1. polar orthorhombic (Pca21) ZrO2 with Al on 6.25% of the cation sites and compensating vacancies on 1.56% of the O sites, with the dopants filling adjacent cation planes in turn, normal to the polar phase's c axis, stress-free, Zr30Al2O63 cell, single domain, axis 1 the long one and 3 along the polarization as counted from fluorite: LDA (remark: not checked against measurements) elastic constant C11 360 GPa, elastic constant C22 385 GPa, elastic constant C33 382 GPa, elastic constant C23 133 GPa, elastic constant C13 119 GPa, elastic constant C12 147 GPa